{"formula": "iron(III) titanate", "sg": "#15", "xc": "a search for hops corrected in HSE06 (with a learned potential, which alone relaxed some or all structures)", "remark": "here with no correction for the supercell's size", "migration barrier for interstitial Cu along the easiest path, by HSE06 [eV]": 0.335}
{"formula": "W₂BaO₆", "sg": "#12", "xc": "HSE06 (on a learned potential's structures, which DFT didn't relax again where its forces were small, with any size correction from that potential's own relaxations, and in HSE06's lattice)", "migration barrier for interstitial Cu along the easiest path, by HSE06 [eV]": 0.495}
{"formula": "cubic strontium metagermanate", "xc": "HSE06 (on a learned potential's structures, which DFT didn't relax again where its forces were small, with any size correction from that potential's own relaxations, and in HSE06's lattice)", "remark": "here with no correction for the supercell's size", "migration barrier for interstitial Cu along the easiest path, by HSE06 [eV]": 1.035}
{"formula": "In2(CN2)3", "sg": "R-3c", "xc": "a search for hops corrected in HSE06 (with a learned potential, which alone relaxed some or all structures)", "migration barrier for interstitial Cu along the easiest path, by HSE06 [eV]": 1.262}
{"formula": "Cr₂GeO₅", "sg": "#63", "xc": "HSE06 (on a learned potential's structures, which DFT didn't relax again where its forces were small, with any size correction from that potential's own relaxations, and in HSE06's lattice)", "migration barrier for interstitial Cu along the easiest path, by HSE06 [eV]": 0.73}
{"formula": "orthorhombic gallium iron oxide", "xc": "HSE06 (on a learned potential's structures, which DFT didn't relax again where its forces were small, with any size correction from that potential's own relaxations, and in HSE06's lattice)", "remark": "here with no correction for the supercell's size", "migration barrier for interstitial Cu along the easiest path, by HSE06 [eV]": 0.343}
{"formula": "2H-barium nickel trioxide", "case": "ion: Cu, by: interstitial, directions: 1", "xc": "a search for hops corrected in HSE06 (with a learned potential, which alone relaxed some or all structures)", "migration barrier for interstitial Cu along the easiest path, by HSE06 [eV]": 0.957}
{"formula": "GaBaN", "sg": "#129", "case": "ion: Cu, by: interstitial, directions: 1", "xc": "a search for hops corrected in HSE06 (with a learned potential, which alone relaxed some or all structures)", "remark": "here with no correction for the supercell's size", "migration barrier for interstitial Cu along the easiest path, by HSE06 [eV]": 0.968}
{"formula": "Ti₂MnZnO₆", "sg": "#146", "case": "ion: Cu, by: interstitial, directions: 1", "xc": "a search for hops corrected in HSE06 (with a learned potential, which alone relaxed some or all structures)", "migration barrier for interstitial Cu along the easiest path, by HSE06 [eV]": 0.402}
{"formula": "Gd3YO6", "sg": "R-3", "case": "ion: Cu, by: interstitial, directions: 1", "xc": "a search for hops corrected in HSE06 (with a learned potential, which alone relaxed some or all structures)", "migration barrier for interstitial Cu along the easiest path, by HSE06 [eV]": 0.905}
{"formula": "SrSi2O5", "sg": "Cmce", "case": "ion: Cu, by: interstitial, directions: 1", "xc": "a search for hops corrected in HSE06 (with a learned potential, which alone relaxed some or all structures)", "migration barrier for interstitial Cu along the easiest path, by HSE06 [eV]": 0.082}
{"formula": "clinoenstatite-type magnesium metagermanate", "case": "ion: Cu, by: interstitial, directions: 1", "xc": "a search for hops corrected in HSE06 (with a learned potential, which alone relaxed some or all structures)", "remark": "here with no correction for the supercell's size", "migration barrier for interstitial Cu along the easiest path, by HSE06 [eV]": 1.346}
{"formula": "Cr₃FeMn₂O₈", "sg": "#166", "xc": "a search for hops corrected in HSE06 (with a learned potential, which alone relaxed some or all structures)", "migration barrier for interstitial Cu along the easiest path, by HSE06 [eV]": 0.331}
{"formula": "barium yttrium oxide", "sg": "#62", "case": "ion: Cu, by: interstitial, directions: 1", "xc": "a search for hops corrected in HSE06 (with a learned potential, which alone relaxed some or all structures)", "migration barrier for interstitial Cu along the easiest path, by HSE06 [eV]": 0.819}
{"formula": "NiGeTeO₆", "sg": "#163", "xc": "HSE06 (on a learned potential's structures, which DFT didn't relax again where its forces were small, with any size correction from that potential's own relaxations, and in HSE06's lattice)", "remark": "here with no correction for the supercell's size", "migration barrier for interstitial Cu along the easiest path, by HSE06 [eV]": 0.264}
{"formula": "schafarzikite-type NiSb₂O₄", "xc": "a search for hops corrected in HSE06 (with a learned potential, which alone relaxed some or all structures)", "remark": "here with no correction for the supercell's size", "migration barrier for interstitial Cu along the easiest path, by HSE06 [eV]": 0.343}
{"formula": "MnBO₃", "sg": "#15", "xc": "HSE06 (on a learned potential's structures, which DFT didn't relax again where its forces were small, with any size correction from that potential's own relaxations, and in HSE06's lattice)", "migration barrier for interstitial Cu along the easiest path, by HSE06 [eV]": 0.307}
{"formula": "scheelite-type lanthanum orthoarsenate", "xc": "HSE06 (on a learned potential's structures, which DFT didn't relax again where its forces were small, with any size correction from that potential's own relaxations, and in HSE06's lattice)", "migration barrier for interstitial Cu along the easiest path, by HSE06 [eV]": 1.156}
{"formula": "triclinic CaGe₂O₅", "xc": "HSE06 (on a learned potential's structures, which DFT didn't relax again where its forces were small, with any size correction from that potential's own relaxations, and in HSE06's lattice)", "remark": "here with no correction for the supercell's size", "migration barrier for interstitial Cu along the easiest path, by HSE06 [eV]": 1.442}
{"formula": "monoclinic aluminum orthoniobate", "sg": "#12", "xc": "a search for hops corrected in HSE06 (with a learned potential, which alone relaxed some or all structures)", "migration barrier for interstitial Cu along the easiest path, by HSE06 [eV]": 0.594}
{"formula": "pyrochlore gadolinium hafnate", "xc": "HSE06 (on a learned potential's structures, which DFT didn't relax again where its forces were small, with any size correction from that potential's own relaxations, and in HSE06's lattice)", "migration barrier for interstitial Cu along the easiest path, by HSE06 [eV]": 1.31}
{"formula": "beta-YPS", "xc": "HSE06 (on a learned potential's structures, which DFT didn't relax again where its forces were small, with any size correction from that potential's own relaxations, and in HSE06's lattice)", "migration barrier for interstitial Cu along the easiest path, by HSE06 [eV]": 0.436}
{"formula": "Fe-langasite NbFe₃Ba₃Si₂O₁₄", "xc": "HSE06 (on a learned potential's structures, which DFT didn't relax again where its forces were small, with any size correction from that potential's own relaxations, and in HSE06's lattice)", "remark": "here with no correction for the supercell's size", "migration barrier for interstitial Cu along the easiest path, by HSE06 [eV]": 0.25}
{"formula": "Sr2Ga2O5", "sg": "Pbca", "xc": "HSE06 (on a learned potential's structures, which DFT didn't relax again where its forces were small, with any size correction from that potential's own relaxations, and in HSE06's lattice)", "migration barrier for interstitial Cu along the easiest path, by HSE06 [eV]": 1.885}
{"formula": "MgZn3O4", "sg": "Cm", "xc": "HSE06 (on a learned potential's structures, which DFT didn't relax again where its forces were small, with any size correction from that potential's own relaxations, and in HSE06's lattice)", "migration barrier for interstitial Cu along the easiest path, by HSE06 [eV]": 0.458}
{"formula": "CaGaO₄B", "sg": "#37", "xc": "HSE06 (on a learned potential's structures, which DFT didn't relax again where its forces were small, with any size correction from that potential's own relaxations, and in HSE06's lattice)", "migration barrier for interstitial Cu along the easiest path, by HSE06 [eV]": 0.823}
{"formula": "strontium cobalt vanadate", "sg": "#142", "xc": "a search for hops corrected in HSE06 (with a learned potential, which alone relaxed some or all structures)", "migration barrier for interstitial Cu along the easiest path, by HSE06 [eV]": 0.758}
{"formula": "Sr₆YCrB₆O₁₈", "sg": "#148", "xc": "HSE06 (on a learned potential's structures, which DFT didn't relax again where its forces were small, with any size correction from that potential's own relaxations, and in HSE06's lattice)", "migration barrier for interstitial Cu along the easiest path, by HSE06 [eV]": 0.687}
{"formula": "Na8Si7O18", "sg": "R-3m", "case": "ion: Cu, by: interstitial, directions: 1", "xc": "a search for hops corrected in HSE06 (with a learned potential, which alone relaxed some or all structures)", "remark": "here with no correction for the supercell's size", "migration barrier for interstitial Cu along the easiest path, by HSE06 [eV]": 1.643}
{"formula": "TiSc₂O₅", "sg": "#63", "case": "ion: Cu, by: interstitial, directions: 1", "xc": "a search for hops corrected in HSE06 (with a learned potential, which alone relaxed some or all structures)", "migration barrier for interstitial Cu along the easiest path, by HSE06 [eV]": 0.818}
{"formula": "TaZn₂N₃", "sg": "#186", "case": "ion: Cu, by: interstitial, directions: 1", "xc": "a search for hops corrected in HSE06 (with a learned potential, which alone relaxed some or all structures)", "migration barrier for interstitial Cu along the easiest path, by HSE06 [eV]": 0.918}
{"formula": "Sc3IrO6", "sg": "R-3", "xc": "a search for hops corrected in HSE06 (with a learned potential, which alone relaxed some or all structures)", "migration barrier for interstitial Cu along the easiest path, by HSE06 [eV]": 0.976}